Calculations on the reaction HCl(g) → HCl(surface, split or whole) on monoclinic HfO₂(1̄11) bearing 2.3 terminal and 2.3 bridging OH groups per nm², after uptake of 4.6 HCl per nm² (1.31 nm² slab cell) with rev-vdW-DF2//r2SCAN+rVV10 (remark: not checked against measurements) yield a mean reaction energy (from zero up to this coverage) of -1.42 eV and a mean reaction energy (from 3.1 per nm² up to this coverage) of -1.13 eV.
Calculations on the reaction H2S(g) → S(surface) + H2(g) on clean Ru(0001) surface after uptake of 7.9 S atoms/nm² (0.76 nm² slab cell) with RPBE//r2SCAN+rVV10 (remark: r2SCAN+rVV10 missed its lab check) yield a mean reaction energy (from zero up to this coverage) of -1.65 eV.